LiReO$_3$ (R3c) | r²SCAN+rVV10 | largest atom-resolved magnetic moment: 0.63 Bohr magnetons | μ$_{0M}$: 0.00 T | spin polarization ratio at the Fermi energy (absolute value): 0.0 % | energy change from FM to the most stable non-FM ordering: -38 meV per magnetic atom